Within r2SCAN+U, Ba2 Fe6 O11 [#12] is found to have a computed energy band gap of 2.4 eV. Br5 Co2 I1 [#92] was studied in HSE, where its computed E$_{g}$^dir equals 2.41 eV and its bandgap calculated with spin–orbit coupling (SOC) equals 2.22 eV. Ca1 In1 Mg1 [#62] was studied in GGA-PBE, where its bulk modulus B$_{0}$ equals 34 GPa. Co1 Rb4 S4 [#114] was studied in r²SCAN, where its formation energy from the elements equals -0.9 eV/atom.